Calculated properties

Q: What does r²SCAN+rVV10 give for Cl2CsFPb [Amm2]?
A: The cell volume per atom is 30 Å^3/atom.

Task: estimate the r²SCAN+rVV10 result for AgCl6Nb [P1].
Answer: cell volume per atom 26 Å^3/atom